Simulation summary

Calculations on Mo (space group Im-3m) (r2SCAN structure) with r2SCAN + Boltzmann transport with a constant mean free path (remark: this method missed its lab check; the mean Hall coefficient's sign depends on the scattering that is assumed; the bands' parts of the mean Hall coefficient nearly cancel, so unequal scattering could change even its sign) yield an ordinary weak-field Hall coefficient at 295 K (negative if electron-like) of -0.039 ×10⁻¹⁰ m³/C.

With DD-r2SCAN, we obtain for Vac(In)–N(O) in monoclinic InGaZnO₄ (space group P2/m) (ordered cation sublattice, most stable configuration taken separately for each charge state) (remark: the supercell may bias an open shell's anisotropy; not checked against measurements) a slope of the formation energy with tensile biaxial strain in the (001) plane (charge 0) of 104 meV/% and a slope of the formation energy with tensile strain under uniaxial stress along [100] (charge 0) of 10 meV/%.

Calculations on Br2 adsorbed on Si(100)-(2×1), with one OH and one H on each dimer, and every OH on the same side of the row (coverage 0.85 per nm², intact) with r2SCAN+rVV10 (remark: at best metastable, as a reacted form is lower in r2SCAN+rVV10) yield a net Bader charge on the adsorbate of -0.07 e and a vacuum level shift on adsorption of 0.28 eV.

Calculations on the point defect F(O) in ZnO (μi = μi(pure element) for every species) with DFT-HSE06 (remark: not checked against measurements) yield a formation energy with Fermi level in mid gap of -1.51 eV, a most stable charge with Fermi level in mid gap of 1 e and a formation energy with Fermi level at valence band top (charge +1) of -2.79 eV.

With HSE06+rVV10 on r2SCAN+rVV10 geometries, we obtain for one Ca atom on free-standing nanoporous graphene with a pore made by removing one carbon hexagon, its 6 rim atoms replaced by N (remark: the same calculation in r2SCAN+rVV10 missed its lab check) a binding energy (at its deepest site, against the free atom, positive if bound) of 6.91 eV and an energy relative to an adatom on the pristine sheet (at its deepest site) of -6.01 eV.

With r2SCAN+rVV10//rev-vdW-DF2, we obtain for CH₂CHCH₂(a) → CH₂CHCH(a) + H(a) on the Ru(0001) facet (remark: not checked against measurements) a reaction energy (each species adsorbed separately) of -0.40 eV.

With LC-ωPBE-D3(BJ)/SMD//B3LYP-D4, we obtain for the aqueous reaction H3PO4 + Hf(OH)3(NHHf(OH)3) → P(O)(OH)2(OHf(OH)3) + Hf(OH)3(NH2) (undissociated molecules at 1 mol/L in pure water, no explicit solvent) (remark: checked against only a few measurements) a Gibbs energy of reaction at 25 °C of -87.2 kJ/mol.

Calculations on the point defect Coᵢ in cubic CoSi₂ (space group Fm3̄m) with RPBE + dilute-defect thermodynamics (remark: not checked against measurements) yield an effective formation energy at low temperature (stoichiometric crystal) of 0.54 eV.

With HSE06 on r2SCAN+rVV10 geometries, we obtain for a free-standing (001) film of 2 cation layers cut from monoclinic (P21/c) Hf0.5Zr0.5O2 (Hf and Zr in alternate planes, bare) (remark: not checked against measurements; it may have no barrier to the lower form; only metastable; the k-mesh can miss a band edge) an ionisation energy (face with the higher vacuum level) of 7.93 eV, an ionisation energy (face with the lower vacuum level) of 7.85 eV, an electron affinity (face with the higher vacuum level) of 3.06 eV, an electron affinity (face with the lower vacuum level) of 2.97 eV and a theoretical band gap (counting any surface states) of 4.88 eV.

With B3LYP-D4/C-PCM with no outer waters, we obtain for the water-solvated [Ti(C₆H₆NO₆)(OH)(H₂O)] complex (distorted octahedral, singlet, ligand bound by 1 amine N and 3 carboxyl O; ligand, in any protonation state: nitrilotriacetate) a shortest bond length from Ti to the ligand's carboxyl O of 1.924 Å, a longest bond length from Ti to the ligand's carboxyl O of 1.929 Å, a bond length from Ti to the ligand's amine N of 2.342 Å, a bond length from Ti to hydroxide of 1.780 Å and a bond length from Ti to water of 2.115 Å.

Calculations on interstitially incorporated Mg in amorphous Si₂N₂O (charge q = +1, EF − E_VBM = Eg/2, mean of the per-cell minimum-energy sites) with PBEsol on r2SCAN geometries (remark: not checked against measurements; a learned potential made the glass; the guest binds to a flaw of the glass in some cells; charge or spin leaves the guest in some cells) yield a solution energy (against bulk Mg) of -0.23 eV and a solution energy (against a free Mg atom) of -1.94 eV.

Calculations on the elementary step SiBrCl₂* → SiCl₂* + Br* on Si-terminated MoSi₂(101̄1) (hexagonal phase) with optB88-vdW//rev-vdW-DF2 (remark: not checked against measurements; the surface itself rearranges) yield a reaction energy (each species adsorbed separately) of -0.89 eV.

With B2GP-PLYP-D3(BJ)//ωB97X-D3(BJ), we obtain for the gas-phase dissociative electron attachment e⁻ + GeCl3(NCO) → GeCl2(NCO) + Cl⁻ (remark: not checked against measurements) a thermochemical threshold energy at 0 K of 0.33 eV.

With PBE0-D3(BJ), we obtain for gaseous Ge(OEt)4 a dipole moment of 0.06 D, a HOMO energy of -7.91 eV, a theoretical HOMO-LUMO gap of 7.76 eV, a zero-point energy of 744.1 kJ/mol, a standard entropy at 298 K of 571 J/(mol K) and a harmonic wavenumber of the strongest infrared band of 1130 cm-1.

With scalar-relativistic MP2, we obtain for a free pair of neutral gallium and rubidium atoms (zero of energy at infinitely separated atoms, lowest electronic state obtained) (remark: not checked against measurements) an interaction energy (1.5 Å apart) of 20.32 eV, an interaction energy (1.6 Å apart) of 14.41 eV, an interaction energy (1.8 Å apart) of 7.458 eV, an interaction energy (2 Å apart) of 3.886 eV, an interaction energy (2.2 Å apart) of 1.926 eV and an interaction energy (2.4 Å apart) of 0.838 eV.

With r2SCAN + Boltzmann transport with a constant mean free path, we obtain for C49 TiSi₂ (r2SCAN-optimized geometry with lattice parameters a < c < b) (remark: not checked against measurements) a transverse orbital magnetoresistance Δρ/ρ (averaged over three axes, with field times mean free path at 100 T nm) of 2.4 %, a transverse orbital magnetoresistance Δρ/ρ (averaged over three axes, with field times mean free path at 1000 T nm) of 59 %, a longitudinal orbital magnetoresistance Δρ/ρ (averaged over three axes, with field times mean free path at 100 T nm) of 1.6 % and a longitudinal orbital magnetoresistance Δρ/ρ (averaged over three axes, with field times mean free path at 1000 T nm) of 31 %.